Calculated properties

μ-phase Ni6Ta7 by EAM (force field) => bulk modulus B0 149 GPa